Simulation summary

## RbLi₃Sc₂Sb₂Te₂ (R3m)
HSE06 hybrid DFT results
calculated band gap: 0.98 eV

## ZrTiSi<sub>4</sub>(BH<sub>4</sub>)<sub>8</sub>F<sub>16</sub> (C222, orthorhombic)
HSE06 hybrid DFT results
calculated band gap: 5.50 eV